A Ga atom (bonded to 4 O; 3.39 Å from the defect) at interstitial H (charge -1; as a hydroxyl; nearest metals Ga at 2.4 Å, Ga at 2.5 Å, Ga at 2.6 Å, Ga at 2.8 Å and Zn at 3.0 Å) in non-crystalline Ga-Zn oxide of metal composition Ga:Zn = 2:1 was studied in LAK on r2SCAN geometries (remark: such values missed their lab check; a learned potential made the glass; metals trap two of the electrons; includes a lasting rearrangement of the glass), where its NQCC C_Q for Ga-71 equals 11.8 MHz. A Ga atom (bonded to 4 O; 3.88 Å from the defect) at an O vacancy holding one H (charge +1; as H on metal; the missing O was bonded to 1 In and 2 Ga; nearest metals Ga at 1.8 Å, In at 2.3 Å, Ga at 3.0 Å, Ga at 3.6 Å and Ga at 3.7 Å) in amorphous In-Ga oxide (In:Ga = 1:5) was studied in r2SCAN (remark: such values missed their lab check; a learned potential made the glass; includes a lasting rearrangement of the glass; the sign means little, as η is near 1), where its NQCC C_Q for Ga-71 equals 17.2 MHz and its EFG asymmetry parameter η equals 0.92.